Simulation summary

Crystal & System & Functional & Remark & N$_{contacts}$/A for Ga(film)–Si(electrode) [per nm²] & d$_{min}$(Ga_film–Si_electrode) [Å] & Average length of interfacial contacts between Ga atoms of the film and Si atoms of the electrode [Å] & N$_{contacts}$/A for Ga(film)–Ni(electrode) [per nm²] & d$_{min}$(Ga_film–Ni_electrode) [Å] & Average length of interfacial contacts between Ga atoms of the film and Ni atoms of the electrode [Å] \\
\hline
shorted parallel-plate capacitor made of (0001)-oriented WZ GaN and (111)-oriented, silicon-terminated NiSi$_2$ electrodes & 8 cation planes thick, fluorite-type NiSi2 strained to fit the film, abrupt single-domain model, at the interface that the polarization points toward & r2SCAN+rVV10 & not checked against measurements & 8.6 & 2.44 & 2.44 & 2.9 & 2.69 & 2.69 \\